According to DD-r2SCAN, oxygen-site tellurium (Te_O) in monoclinic hafnium oxide (space group P21/c, monoclinic) (4-coordinate O site, mean O–Hf bond length 2.20 Å, spin-only moments 0 μB (charge +4) and 1 μB (charge +3)) (remark: it has rearranged away from the named sites; one charge is never the lowest (negative U); an unsure charge correction; the host also self-traps holes; such barriers missed their lab check, and real ones can be far lower) has a classical activation energy for hole capture at charge +3, from the CC diagram of 0.53 eV and a ΔEb for h⁺ capture (Marcus), initial charge state +3 of 0.48 eV.